DFT results

thorium mononitride in P6_3/mmc, no. 194 by r2SCAN -> ΔEf -1.30 eV atom⁻¹; vs lab value: ThN (cubic, Fm-3m): formation enthalpy -378.7 kJ/mol (298 K)
selenium monoxide in P2_1, no. 4 by r2SCAN+rVV10 -> ΔEf -0.54 eV atom⁻¹